According to ωB97M-V//ωB97X-D3(BJ), the gas-phase protolysis W(NH2)2Cl4 + NH3 → W(NH2)3Cl3 + HCl (remark: this method missed its lab check on activation energies) has a transition-state enthalpy at 298 K (relative to the separated reactants, singlet path, step 1 of 2) of 18.6 kJ/mol.
According to ωB97M-V//ωB97X-D3(BJ), the gas-phase oxidative-addition pathway from W(CO)5 + HBr to WHBr(CO)5 (remark: this method missed its lab check on activation energies; part of the path wasn't followed, so the barrier may be higher) has a transition-state enthalpy at 298 K (relative to the separated reactants, singlet path, step 1 of 2) of -57.7 kJ/mol.
According to r2SCAN-D4//ωB97X-D3(BJ), the gas-phase redistribution reaction SiH2(OCH3)2 + SiH4 → 2 SiH3OCH3 (remark: not checked against measurements; part of the path wasn't followed, so the barrier may be higher) has a transition-state enthalpy at 298 K (relative to the separated reactants, singlet path) of 94.0 kJ/mol.
At the PBE0-D3(BJ)//ωB97X-D3(BJ) level, the vapor-phase conversion of WBr5 and TiCl4 into WBr4Cl and TiBrCl3 by exchange of ligands (remark: not checked against measurements; strong spin-orbit coupling is left out) shows a transition-state enthalpy at 298 K (relative to the separated reactants, doublet path, step 2 of 2) of -21.3 kJ/mol.
At the ωB97M-V//ωB97X-D3(BJ) level, the vapor-phase conversion of WH(O)F3 and BH3 into WH2(O)F2 and BH2F by exchange of ligands (remark: not checked against measurements) shows a transition-state enthalpy at 298 K (relative to the separated reactants, singlet path, step 2 of 2) of -50.4 kJ/mol.
According to r2SCAN-D4//ωB97X-D3(BJ), the gas-phase protolysis Ta(OH)2I3 + H2O → Ta(OH)3I2 + HI (remark: the same calculation in ωB97M-V missed its lab check on activation energies) has a transition-state enthalpy at 298 K (relative to the separated reactants, singlet path, step 1 of 2) of -17.8 kJ/mol.
At the PW6B95-D3(BJ)//ωB97X-D3(BJ) level, the vapor-phase conversion of Ti(CH3)Cl3 and Al(C2H5)3 into Ti(C2H5)Cl3 and Al(C2H5)2(CH3) by exchange of ligands (remark: not checked against measurements) shows a transition-state enthalpy at 298 K (relative to the separated reactants, singlet path, step 2 of 2) of -7.5 kJ/mol.
According to ωB97M-V//ωB97X-D3(BJ), the gas-phase ligand exchange Rh(EtCp)(CO)2 + AlCl3 → RhCl(CO)2 + Al(EtCp)Cl2 (remark: not checked against measurements) has a transition-state enthalpy at 298 K (relative to the separated reactants, singlet path, step 1 of 2) of 14.0 kJ/mol.